Task: estimate the r2SCAN meta-GGA result for Sc3BiTe2 (Immm, No. 71).
Answer: density 6.36 g/cm³, energy above competing phases 53 meV/atom, cohesive energy 4.28 eV/atom and states at Fermi level 0.64 per eV per atom

Task: estimate the r2SCAN meta-GGA result for Al2Cu5Pd (P4/mmm, No. 123).
Answer: density 7.95 g/cm³, energy above competing phases 46 meV/atom, cohesive energy 4.13 eV/atom and states at Fermi level 0.26 per eV per atom

Q: What does r2SCAN meta-GGA give for Zr2Nb2C3N (R-3m)?
A: The density is 7.31 g/cm³, the energy above competing phases is 6 meV/atom, the cohesive energy is 7.57 eV/atom and the states at Fermi level is 0.31 per eV per atom.

Task: estimate the r2SCAN meta-GGA result for Nd2S3 (Pnma).
Answer: density 5.35 g/cm³ and energy above competing phases -54 meV/atom
Experiment gives it a density of 5.5 g/cm³ (orthorhombic).

Task: estimate the r2SCAN+U result for NiZnGeO4 (P4122, No. 91).
Answer: density 6.06 g/cm³ and energy above competing phases -27 meV/atom

Task: estimate the r2SCAN meta-GGA result for Tb2BaO4 (Pnma, No. 62).
Answer: density 7.81 g/cm³ and energy above competing phases -30 meV/atom

Q: What does r2SCAN meta-GGA give for Ca3Al2P4 (C2/c)?
A: The density is 2.48 g/cm³, the energy above competing phases is -35 meV/atom and the cohesive energy is 4.20 eV/atom.
In experiments on it, the density is 2.474 g/cm³ (monoclinic, 200 K, calculated from X-ray cell).

Task: estimate the r2SCAN+rVV10 result for ordered SrZr0.75Ti0.25O3 (P-1, No. 2).
Answer: density 5.40 g/cm³, energy above competing phases 15 meV/atom and cohesive energy 6.85 eV/atom